Simulation summary

crystal; symmetry; system; theory; mean electron effective mass [electron masses]; expt.
Sc2InGaO6; R3; +3% uniaxial strain along [1-100]; AM05; 0.44; -
24R-SiC; -; (0001) in-plane biaxial strain of -1.5%; PBEsol; 0.48; unstrained SiC (α, wurtzite, P63mc): electron mass = 0.6 m_e
KCuO; I4/mmm, no. 139; -; PBEsol; 0.54; -
Si3CO8; C2, no. 5; (001) in-plane biaxial strain of -0.75%; PBE+D3; 0.63; -